First-principles data

formula, space group, system, theory, remark, result, lab value
MgCs2O2, "Ibam, No. 72", -, HSE06 hybrid DFT, -, volume 23.5 Å3/atom, -
3R-niobium disulfide, "R3m, No. 160", -, vdW-DF3-opt2, -, calculated Eg 0.00 eV, "NbS2 (2H, P63/mmc): band gap = 0 eV (a metal, no gap)"
InTcFe2, "I4/mmm, No. 139", -, "a learned potential, on slabs that it relaxed and DFT didn't", -, "⟨γ⟩_Wulff (MLIP-relaxed slabs, not DFT-relaxed) 1.77 J m-2; area fraction of the dominant facet family in the Wulff shape (MLIP-relaxed slabs, no DFT relaxation) 43 %; flatness of the Wulff construction from slabs optimized with a machine-learned interatomic potential and not with DFT 1.71; elongation of the Wulff polyhedron based on surface slabs relaxed by a machine-learned force field instead of DFT 1; Wulff particle sphericity Ψ (surface slabs relaxed by a machine-learning force field, not DFT) 0.88", -
La23CmCu23AuBi32, "P1, No. 1", -, r²SCAN+rVV10, -, ρ 9.70 g cm⁻³; crystal binding energy relative to isolated atoms 4.30 eV per atom, -
BeCuRbTe2, "I-4m2, No. 119", -, r²SCAN+rVV10, -, total magnetic moment per atom 0.00 μ_B/atom, -
BeAs2O6, "C2, No. 5", -, HSE06 hybrid DFT, -, calculated direct band gap 5.29 eV; calculated SOC-corrected band gap 5.25 eV, -
Ba5Sc2Hf2O11F2, I4/mmm, -, r2SCAN meta-GGA, -, ρ 6.64 g cm⁻³; decomposition energy (negative if stable) 0 meV/atom; crystal binding energy relative to isolated atoms 6.56 eV per atom, -
Sr2CdWO6, P21/c, -, r2SCAN meta-GGA, -, total magnetic moment per atom 0.00 μ_B/atom, -
Ba7Ca8NiO32, "P1, No. 1", -, PBE0, the magnetic order is undecided, total magnetic moment per atom 0.04 μ_B/atom, -
AlAuZn2Te4(0 0 1) slab, "I-42m, No. 121", -, r2SCAN meta-GGA, -, E_surf 0.36 J m-2, -
NiY2S, "Cmcm, No. 63", -, r2SCAN meta-GGA, -, ρ 5.34 g cm⁻³; decomposition energy (negative if stable) 9 meV/atom; crystal binding energy relative to isolated atoms 5.28 eV per atom; electronic DOS g(EF) 0.66 per eV per atom, -
RbHf2TaN4, P63mc, -, r2SCAN meta-GGA, -, volume 13.2 Å3/atom, -
InSeO5H, "P-1, No. 2", start: r²SCAN, GW (G0W0@r²SCAN), -, calculated Eg 6.08 eV, -
Os10Ta3Zr2Sc5, "C2/m, No. 12", -, r2SCAN meta-GGA, -, bulk modulus B 228 GPa, -
Li2Te·2H2O(1 1 0) slab, "Cmmm, No. 65", -, r²SCAN+rVV10, -, VBM depth below vacuum 5.05 eV, -
stage-1 LiC6, -, -, r2SCAN meta-GGA, -, volume 8.4 Å3/atom, -
Tl2WO4, P-3m1, (11-22) surface, r²SCAN+rVV10, -, E_surf 0.30 J m-2, -
AuSc31Se32S16, C2/m, (131) surface, r2SCAN meta-GGA, -, E_surf 0.52 J m-2, -
Cs2RbLi2Te2, I4/mmm, -, r²SCAN+rVV10, -, shear modulus 7 GPa; Young's modulus E 17 GPa, -
Ta2Ag2O7, "Fd-3m, No. 227", -, r2SCAN meta-GGA, the magnetic order is undecided, total magnetic moment per atom 0.18 μ_B/atom, -
AlGa3In2As6, "P1, No. 1", -, r²SCAN+rVV10, -, total magnetic moment per atom 0.00 μ_B/atom, -
In3Mg20Ca6H, "R-3m, No. 166", no spin, r2SCAN meta-GGA, -, ρ 2.39 g cm⁻³; crystal binding energy relative to isolated atoms 2.04 eV per atom; electronic DOS g(EF) 0.425 per eV per atom, -
W4Gd2O15, "P21/c, No. 14", -, r2SCAN meta-GGA, -, formation energy per atom -2.71 eV per atom, -
ZrHfBa2N4(1 0 1) slab, "P4/nmm, No. 129", -, r2SCAN meta-GGA, -, E_surf 1.16 J m-2, -
Ga2GeTe2, P-3m1, -, r²SCAN+rVV10, -, ρ 5.39 g cm⁻³; decomposition energy (negative if stable) 5 meV/atom; crystal binding energy relative to isolated atoms 3.36 eV per atom, -
ZnFe2Se4O16(0 0 1) slab, "P-1, No. 2", on: cation, r²SCAN+U, -, adsorption energy E_ads of H2O on a surface metal or metalloid cation -0.98 eV; adsorption energy E_ads of NH3 on a surface metal or metalloid cation -1.42 eV, -
SnGeTeSe, "P63mc, No. 186", -, r2SCAN meta-GGA, -, total magnetic moment per atom 0.00 μ_B/atom, -
Gd2IrTe, Cmcm, -, r²SCAN+rVV10, the magnetic order is undecided, total magnetic moment per atom 3.66 μ_B/atom, -
Rb32ThTi7O32, P1, (011) surface, r2SCAN meta-GGA, perhaps lowered by a distortion, E_surf 0.38 J m-2, -
Au6AlS2, P21/m, -, r2SCAN meta-GGA, -, volume 19.6 Å3/atom, -
PrLiO2, "P21/c, No. 14", -, HSE06 hybrid DFT, 4f levels left out, calculated Eg 4.94 eV, -
NiSn3As4, I-42m, "(111) surface, no spin", r²SCAN+rVV10, -, E_surf 0.72 J m-2, -